With rVV10, we obtain for SnMgTiTe4 (R3m, rhombohedral) a DOS within ~0.2 eV of E_F of 0.498 states/eV per atom, a spin polarisation in the vicinity of the Fermi level of 55.33 % and a largest local spin magnetic moment μ_spin of 0.366 μB.

Calculations on MgZn2O3 (Cmc21) (-1.5% biaxial strain in the (001) plane) with DFT (PBEsol) yield a longest Zn–X distance (X = first-shell neighbor) of 1.976 angstrom and a strain perpendicular to the (001) plane of 1.570 %.

Calculations on Hf2ZrSiO8 (I-4m2, tetragonal) with hybrid DFT (HSE06) yield a calculated bandgap of 5.94 eV.

With r2SCAN+rVV10, we obtain for CuSnO2 (P4mm, tetragonal) a frequency of the lowest Γ-point optical mode (negative values denote imaginary frequencies) of 160.2 cm^-1.

With optB88-vdW, we obtain for Pb2ZrTaO6 (P4/mmm, tetragonal) (at 8 GPa) an average volume per atom of 13.6 A^3/atom.

With DFT (PBE), we obtain for Ga3AsSb2 (Imm2) (+1.8% shear strain between [010] and [001]) a calculated bandgap of 0.00 eV.

With HSE06@PBE, we obtain for GeSi3 (Pmn21, orthorhombic) (ε_biax = +0.75% in the (001) plane) a calculated bandgap of 0.95 eV.

Calculations on ScGa2N3 (P3m1, trigonal) with DFT (PBEsol) yield an average volume per atom of 12.3 A^3/atom.